Simulation summary

r2SCAN with half a core hole predicts that an O atom (neighbours Ga at 1.83 Å (which has 4 O), Zn at 1.94 Å (5 O), Zn at 2.05 Å (6 O), In at 2.61 Å (6 O)) in InGaZnO₄ in the amorphous state (defect-free, quenched sample 7, 1 eV broadening, energy scale calibrated to ZnO's measured peak) (remark: such values missed their lab check; a learned potential made the glass) has an O K-edge onset energy (σ = 0.25 Mb) of 531.78 eV, an O K-edge XAS centroid (528–548 eV) of 538.94 eV, a photon energy of the 1st of 3 absorption maxima at the oxygen K edge of 535.0 eV, an O K-edge absorption peak energy (2nd of 3 peaks) of 536.6 eV and an energy position of peak 3 of 3 in the O K-edge absorption spectrum of 545.7 eV.
r2SCAN with half a core hole predicts that an O atom (neighbours Zn at 1.91 Å (which has 4 O), Zn at 2.05 Å (5 O), In at 2.13 Å (6 O)) in amorphous indium gallium zinc oxide with an atomic ratio of In:Ga:Zn = 4:2:3 (defect-free, quenched sample 4, 1 eV broadening, energy scale calibrated to ZnO's measured peak) (remark: such values missed their lab check; a learned potential made the glass) has an O K-edge onset energy (σ = 0.25 Mb) of 531.09 eV, an O K-edge XAS centroid (528–548 eV) of 538.57 eV and an O K-edge absorption peak energy (single peak) of 534.7 eV.